Simulation summary

We ran PBE+U on HfMn₉O₂₀ [C2/m] and found that its formation enthalpy is -2.0 eV per atom.